First-principles data

r2SCAN+rVV10 run on Si(001)-(2×1) slab with the remaining surface sites passivated by hydrogen, band of the symmetric Si-H stretch of SiH3 bonded to Ge (mixed with the antisymmetric Si-H stretch of SiH3 bonded to Si; 2 modes per cell) at the reacting site after the step Si2H6(g) → SiH3* + SiH3* (at neighbouring atoms of two dimers in one row (bare Si and bare Ge)), A_cell = 2.4 nm² (remark: the product may have lower forms) finished: intensity-weighted ⟨ν̃_harm⟩ = 2200 1/cm, anharmonic frequency (Morse estimate) = 2123 1/cm, vibrational wavenumber in the harmonic approximation with hydrogen exchanged for deuterium = 1577 1/cm
RPBE at r2SCAN's lattice run on monoclinic hafnium oxide, Be_Hf, charge -2, C1 symmetry, local vibrational mode: the 2nd highest of 2 (remark: its lab check passed, but had no case like this; may lie within the host's longitudinal optical band) finished: harmonic wavenumber ν̃ = 866 1/cm
PBEsol at r2SCAN's lattice run on alpha-quartz silica (P3₂21), C_Si–C_O, charge +1, C1 symmetry, local vibrational mode: the highest of 3 (remark: its lab check passed, but had no case like this) finished: harmonic wavenumber ν̃ = 1482 1/cm
ωB97X-D3(BJ) run on gaseous Re(OH)⁺, sextet, cation of: hydroxorhenium finished: harmonic vibrational wavenumber (mode 1 of 3, in increasing order) = 693 1/cm, harmonic vibrational wavenumber (mode 2 of 3, in increasing order) = 794 1/cm, harmonic vibrational wavenumber (mode 3 of 3, in increasing order) = 3788 1/cm
PBEsol at r2SCAN's lattice run on InP (indium phosphide), S_P–C_P, charge 0, Cs symmetry, local vibrational mode: the 3rd highest of 3, mainly a stretch of In-C finished: harmonic mode frequency ω (64-site supercell, Brillouin zone sampled at one point) = 500 1/cm
DFT (PBEsol) run on Ge(001)-(2×1):H surface, band of the Ge-H stretch of GeH bonded to two Ge (one mode per cell) at the reacting site after the step H* + H* → H2(g) (with both atoms from the first of two neighbouring top atoms that aren't dimerised (GeH-H and GeH-H); each site atom also has an outer H), A_cell = 2.6 nm² (remark: the product may have lower forms) finished: band position (harmonic approximation) = 1994 1/cm
r2SCAN+rVV10 run on hydroxylated α-Al2O3(0001), with 15.3 bridging OH per nm², gain peak (mostly the antisymmetric C-H stretch of CH3 bonded to C; the lower in wavenumber of 2 such) in the infrared difference spectrum (after less before, reacting groups only, field normal to the surface, 20 cm-1 line width) of the step O-H* + Hf(MeCp)2Me(OMe) → O-Hf(MeCp)2(OMe)* + CH4, 1.4 nm² cell (remark: such values missed their lab check in r2SCAN+rVV10; the product may have lower forms) finished: band position (harmonic approximation) = 3043 1/cm
ωB97X-D3(BJ) run on gaseous Co(NO), name: nitrosylcobalt (remark: a ground state's spin is unsure; lacks the spin-orbit correction) finished: harmonic vibrational wavenumber (mode 1 of 3, in increasing order) = 169 1/cm, harmonic vibrational wavenumber (mode 2 of 3, in increasing order) = 503 1/cm, harmonic vibrational wavenumber (mode 3 of 3, in increasing order) = 1710 1/cm